Calculated properties

the reaction Mo(CH2CHCH2)Cp(CO)2* → Mo(CH2CHCH2)(CO)2* + (Cp)* on Mo(321) precovered with 10.8 NH per nm², 1.67 nm² cell by harmonic transition-state theory on optB88-vdW//rev-vdW-DF2 (remark: the same calculation in rev-vdW-DF2 missed its lab check on clean surfaces' barriers; an adsorbed state may be short-lived; it may split as it lands; the path may rise further; only an estimate, as no saddle converged; may be too fast, as any rise to the separated fragments isn't counted) → 200 °C forward rate constant, log10(k/s⁻¹) -7.2, 300 °C forward rate constant, log10(k/s⁻¹) -3.8, 400 °C forward rate constant, log10(k/s⁻¹) -1.4
the reaction CH2CCHC* → CH2C* + CHC* on Ir(111) precovered with 3.9 N per nm², 1.03 nm² cell by harmonic transition-state theory on r²SCAN+rVV10//rev-vdW-DF2 (remark: the same calculation in rev-vdW-DF2 missed its lab check on clean surfaces' barriers) → 200 °C forward rate constant, log10(k/s⁻¹) -1.6, 300 °C forward rate constant, log10(k/s⁻¹) 1.1, 400 °C forward rate constant, log10(k/s⁻¹) 3.0, log₁₀(k_−1/s⁻¹), reverse step, per site with θ = 1 for each reacting adsorbate, T = 300 °C 2.8
*Al(C₂H₅)Cl → *AlCl + *C₂H₅ on the Al-terminated (101̄1) facet of Ni₂Al₃ by harmonic transition-state theory on optB88-vdW//rev-vdW-DF2 (remark: the same calculation in rev-vdW-DF2 missed its lab check on barriers; the barrier may be too low, as DFT didn't follow the whole path) → 200 °C forward rate constant, log10(k/s⁻¹) 8.5, 300 °C forward rate constant, log10(k/s⁻¹) 9.2, 400 °C forward rate constant, log10(k/s⁻¹) 9.6, log₁₀(k_−1/s⁻¹), reverse step, per site with θ = 1 for each reacting adsorbate, T = 300 °C 5.1
elementary step RhCl(PF₃)₂* → Rh(PF₃)₂* + Cl* on O-covered Rh(111) with 5.1 preadsorbed O atoms per nm², 1.57 nm² cell by harmonic transition-state theory on rev-vdW-DF2 (remark: this method missed its lab check on clean surfaces' barriers; the barrier may be too high, as the path starts above the reactants' lowest state; may be too fast, as any rise to the separated fragments isn't counted) → 200 °C forward rate constant, log10(k/s⁻¹) 8.4, 300 °C forward rate constant, log10(k/s⁻¹) 9.2, 400 °C forward rate constant, log10(k/s⁻¹) 9.8, log10(s_r) at 300 °C, with s_r the reactive sticking coefficient without blocking by the layer 0.0